Calculated properties

Formula, Space group, Case, Functional, Remark, Result, lab value
rutile PtO2, P42/mnm, -, PBEsol, -, density of states within about 0.2 eV of the Fermi level 0.490 states/eV per atom, -
ordered VS₀.₅Se₁.₅, "P3m1, #156", -, PBE+D3(BJ), -, density of states within about 0.2 eV of the Fermi level 0.509 states/eV per atom; spin polarisation near the Fermi level -37.14 %; largest spin moment on one atom 0.775 μB, -
HgO₂Sb, "R-3m, #166", -, r²SCAN, -, density of states within about 0.2 eV of the Fermi level 0.525 states/eV per atom; mean Fermi velocity 2.664 10⁵ m/s, -
Sn2GeSi, Pmm2, +1% biaxial strain in the (001) plane, PBEsol, -, density of states within about 0.2 eV of the Fermi level 0.059 states/eV per atom, -
Fe2Co3Au3, Pmmm, at 4 GPa, PW91, -, density of states within about 0.2 eV of the Fermi level 0.801 states/eV per atom; spin polarisation near the Fermi level -65.02 %; largest spin moment on one atom 2.992 μB, -
ordered CdSe₀.₅Te₀.₅, "P-6m2, #187", at p = 6 GPa, r²SCAN, -, density of states within about 0.2 eV of the Fermi level 0.103 states/eV per atom, -
ordered Sn₀.₁₂₅Si₀.₃₇₅Ge₀.₅, "R3m, #160", under biaxial strain of -2.25% in the (0001) plane, LDA, -, "density of states within about 0.2 eV of the Fermi level 0.103 states/eV per atom; energy relative to the unstrained cell 11.89 meV/atom; mean in-plane stress, positive in tension -3.799 GPa", -
Si4GeC3, P-43m, +0.5% uniaxial strain along [111], PBEsol, doubtful, density of states within about 0.2 eV of the Fermi level 0.115 states/eV per atom, -
AgNb, "P4/mmm, #123", -, WC, -, density of states within about 0.2 eV of the Fermi level 0.988 states/eV per atom; mean Fermi velocity 5.112 10⁵ m/s, -
yttrium hexaboride, "Pm-3m, #221", -, PBEsol, -, density of states within about 0.2 eV of the Fermi level 0.121 states/eV per atom; shear modulus (Hill average) 80.05 GPa; Young's modulus (Hill average) 208.8 GPa; elastic constant C11 472.1 GPa; elastic constant C12 30.79 GPa; elastic constant C44 34.03 GPa, Young's modulus 383 GPa
C₅Ta₃W₂, "R-3m, #166", at p = 4 GPa, r2SCAN+rVV10, doubtful, density of states within about 0.2 eV of the Fermi level 0.309 states/eV per atom, -
S₂Sb₂Te, "I4/mmm, #139", at p = 3 GPa, PBE, doubtful, density of states within about 0.2 eV of the Fermi level 0.125 states/eV per atom, -
palladium ditelluride, "P-3m1, #164", at p = 8 GPa, TPSS, -, density of states within about 0.2 eV of the Fermi level 0.448 states/eV per atom; mean Fermi velocity 7.176 10⁵ m/s, -
C₃Nb₂Ta, "R32, #155", -1.5% [0001] uniaxial strain, PBEsol, -, "density of states within about 0.2 eV of the Fermi level 0.796 states/eV per atom; energy relative to the unstrained cell 5.629 meV/atom; uniaxial stress, positive in tension -10.53 GPa", -
ordered In₀.₅Al₀.₅P₀.₂₅As₀.₇₅, "R3m, #160", under biaxial strain of -2.4% in the (11-20) plane, r²SCAN, -, "density of states within about 0.2 eV of the Fermi level 0.392 states/eV per atom; energy relative to the unstrained cell 8.980 meV/atom; mean in-plane stress, positive in tension -3.178 GPa", -
La2Co3Cu3, Pmmm, -2.4% biaxial strain in the (001) plane, LDA, doubtful, "density of states within about 0.2 eV of the Fermi level 0.532 states/eV per atom; mean in-plane stress, positive in tension -3.818 GPa", -
Nb₂Ru₅Ti₃, "P2/m, #10", "uniaxial strain ∥ [100]: +1.6%, transverse dimensions constant", r²SCAN, -, "density of states within about 0.2 eV of the Fermi level 0.660 states/eV per atom; energy relative to the unstrained cell 3.883 meV/atom; uniaxial stress, positive in tension 5.658 GPa", -
Be₂Ti, "Fd-3m, #227", at p = 9 GPa, PBEsol, -, density of states within about 0.2 eV of the Fermi level 0.524 states/eV per atom; spin polarisation near the Fermi level -0.68 %; largest spin moment on one atom 0.779 μB, -
PtSe, F-43m, -, PBEsol, -, density of states within about 0.2 eV of the Fermi level 0.854 states/eV per atom; mean Fermi velocity 6.517 10⁵ m/s; energy relative to the P42/m structure 355.8 meV/atom, -
MoN₃Zr₂, "P-3m1, #164", -, PBEsol, -, density of states within about 0.2 eV of the Fermi level 0.510 states/eV per atom, -
cubic LiO₃W, "Pm-3m, #221", -, PBE, doubtful, density of states within about 0.2 eV of the Fermi level 0.196 states/eV per atom, -
B₄C₄LaSc, "P4/m, #83", -, MS2, -, density of states within about 0.2 eV of the Fermi level 0.196 states/eV per atom, -
TiHfCN, P4/mmm, -, PBE, -, density of states within about 0.2 eV of the Fermi level 0.291 states/eV per atom; mean Fermi velocity 6.730 10⁵ m/s, -
InNiSn, "Cm, #8", at the lattice parameters of AuInSn, LDA, doubtful, density of states within about 0.2 eV of the Fermi level 0.514 states/eV per atom, -